oxygen vacancy with an added nitrogen atom near the interface of monoclinic HfO2(001) deposited on amorphous SiO2, d = 2.5 Å from interface 1 into m-HfO2 by HISS (remark: one site in one model; includes a wider rearrangement of the stack; the same calculation in HSE06 missed its lab check) -> (+5/+4) charge transition level above the VBM of monoclinic HfO2 0.29 eV, (+4/+3) charge transition level above the VBM of monoclinic HfO2 1.34 eV, (+3/+2) charge transition level above the VBM of monoclinic HfO2 1.69 eV